Simulation summary

Calculations on Cu<sub>2</sub>MnO<sub>4</sub> (space group P2<sub>1</sub>2<sub>1</sub>2, orthorhombic) with r2SCAN yield a formation energy of -1.2 eV per atom.
With r2SCAN, we obtain for Ba<sub>2</sub>FeO<sub>6</sub>Ru (space group P6<sub>3</sub>mc, hexagonal) a formation energy of -2.2 eV per atom.
With r2SCAN, we obtain for Ba<sub>2</sub>Cd<sub>2</sub>CrO<sub>2</sub>Sb<sub>2</sub> (space group I4/mmm, tetragonal) a formation energy of -1.4 eV per atom.
Calculations on AgF<sub>4</sub>Lu (space group P-6, hexagonal) with HSE06 yield a formation energy of -3.2 eV per atom.
Calculations on KMnF4 (space group P-1) with r²SCAN+rVV10 yield a formation energy of -3.0 eV per atom.
Calculations on Cu<sub>3</sub>Mn<sub>2</sub>Si (space group P6<sub>3</sub>/mmc, hexagonal) with r2SCAN yield a formation energy of -0.2 eV per atom.
Calculations on IrLi<sub>3</sub>O<sub>4</sub> (space group P-1, triclinic) with PBE yield a formation energy of -1.5 eV per atom.
Calculations on Cs<sub>2</sub>HfNa<sub>2</sub>Te<sub>4</sub> (space group C222, orthorhombic) with r²SCAN+rVV10 yield a formation energy of -1.2 eV per atom.
Calculations on O<sub>4</sub>SbV (space group I4<sub>1</sub>md, tetragonal) with PBE+U yield a formation energy of -2.1 eV per atom.
With PBE, we obtain for O<sub>10</sub>Pb<sub>2</sub>S<sub>4</sub> (space group C2, monoclinic) a formation energy of -1.2 eV per atom.
With PBEsol, we obtain for FeScSi (space group Pnma, orthorhombic) a formation energy of -0.7 eV per atom.
With r²SCAN+rVV10, we obtain for Ta3PoI5 (space group P-1) a formation energy of -0.4 eV per atom.